{"formula": "AuCd-type MoIr", "case": "dilute Ca impurity", "xc": "r²SCAN", "solution enthalpy ΔH_sol of calcium [eV]": 2.29, "solution energy of Ca referenced to its chemical potential at saturation [eV]": 2.84, "Ca solute misfit volume ΔV [Å3]": 6.8}
{"formula": "ZrMnGe2", "sg": "Pbam", "xc": "r²SCAN", "shear modulus [GPa]": 79, "E-modulus [GPa]": 184}
{"formula": "CuGe2As3", "sg": "Cc, #9", "xc": "GGA-PBEsol", "remark": "26% if the elements aren't told apart", "surface area fraction of the dominant form on the equilibrium crystal shape [%]": 15}
{"formula": "Sc3AgS", "sg": "Pnma, #62", "xc": "r²SCAN", "formation enthalpy [eV/atom]": -0.95}
{"formula": "Na6MgZr3Si2O8(PO4)4", "sg": "P1, #1", "xc": "G0W0 with the Bethe-Salpeter equation (from r2SCAN)", "theoretical optical band gap (G0W0-BSE) [eV]": 6.15, "G0W0-BSE energy of the first direct exciton [eV]": 6.15, "theoretical exciton binding energy E_b accounted for in the optical band gap [eV]": 1.59}
{"formula": "DyCu4Hg", "sg": "F-43m", "case": "(110) surface", "xc": "r²SCAN", "work function Φ [eV]": 4.26}
{"formula": "CsMgCl3", "sg": "P63/mmc, #194", "xc": "r2SCAN+rVV10", "mass per unit volume [g/cm3]": 3.19, "ΔE vs. competing phases [meV atom⁻¹]": -26, "cohesive energy of the solid [eV/atom]": 3.66, "lab value": "density 3.09 g/cm³ (hexagonal, CsNiCl3 type, single crystal, X-ray density)"}
{"formula": "TaV5C4", "sg": "C2/m, #12", "xc": "r²SCAN", "mass per unit volume [g/cm3]": 7.42, "ΔE vs. competing phases [meV atom⁻¹]": 111, "cohesive energy of the solid [eV/atom]": 6.69, "total density of states (TDOS) at E_F [per eV per atom]": 0.53}
{"formula": "DyGa", "sg": "Cmcm", "xc": "r2SCAN+rVV10", "mass per unit volume [g/cm3]": 8.27, "ΔE vs. competing phases [meV atom⁻¹]": -38, "total density of states (TDOS) at E_F [per eV per atom]": 0.55}
{"formula": "PbGeS3", "sg": "P21/c, #14", "xc": "r2SCAN+rVV10", "magnetic moment [Bohr magnetons per atom]": 0.00}
{"formula": "Bi4O4Se3", "sg": "Amm2, #38", "xc": "HSE", "theoretical bandgap energy [eV]": 1.23}
{"formula": "PtAs2", "sg": "Pa-3", "xc": "HSE", "theoretical lowest direct bandgap [eV]": 1.44, "theoretical SOC-corrected band gap [eV]": 0.64, "lab value": "band gap 0.8 eV (polycrystal, thermal gap, approximate, sintered sample, from 700-1000 K data, resistivity vs temperature)"}
{"formula": "KBa7W8O32", "sg": "I-4", "xc": "r²SCAN", "cell volume per atom [Å^3/atom]": 16.8}
{"formula": "ZnInGaO4", "sg": "R3m, #160", "xc": "evGW0", "theoretical bandgap energy [eV]": 3.94, "lab value": "ZnInGaO4 (R-3m): band gap 3.5 eV (single crystal)"}
{"formula": "K2Ga4O7", "sg": "P-31m, #162", "xc": "HSE", "theoretical bandgap energy [eV]": 4.92}
{"formula": "orthorhombic Pb2Sb2O7", "sg": "Ima2, #46", "xc": "HSE", "theoretical lowest direct bandgap [eV]": 3.34}
{"formula": "Sc4Bi3Te", "sg": "Cmmm, #65", "case": "N interstitial (N_i)", "xc": "r2SCAN+rVV10", "remark": "sensitive to the k-mesh", "E_b of one added N atom [eV]": 0.81}
{"formula": "NaNi3O6", "sg": "C2/m", "xc": "r²SCAN", "remark": "the magnetic order is undecided", "maximum local magnetic moment [μ_B]": 0.81, "magnetisation μ_0M [T]": 0.00, "FM stabilisation energy against the most favourable competing order [meV per magnetic atom]": -1}
{"formula": "Mn3Co20B6", "sg": "Fm-3m, #225", "xc": "r²SCAN", "K_0 [GPa]": 201}
{"formula": "Ca4N2HI", "sg": "R-3m, #166", "xc": "r2SCAN+rVV10", "elongation of the equilibrium crystal shape": 1, "flatness of the equilibrium crystal habit": 1.437, "surface energy weighted by Wulff facet area fractions [J/m2]": 0.54, "energy of formation of a 5 nm nanocrystal [eV/atom]": -1.094, "sphericity of the Wulff shape": 0.84}
{"formula": "Mg8Hg8Zn16OS31", "sg": "Cm", "case": "(111) surface", "xc": "r²SCAN", "specific surface energy [J/m2]": 0.48}
{"formula": "PbCuF6", "sg": "P-1, #2", "xc": "r2SCAN+U+rVV10", "cell volume per atom [Å^3/atom]": 13.1}
{"formula": "AgPdO2", "sg": "P2/m", "xc": "r²SCAN", "mass per unit volume [g/cm3]": 7.75, "ΔE vs. competing phases [meV atom⁻¹]": -27, "cohesive energy of the solid [eV/atom]": 3.59}
{"formula": "Mg4Pd5Sb4", "sg": "R3m, #160", "xc": "r2SCAN+rVV10", "formation enthalpy [eV/atom]": -0.63}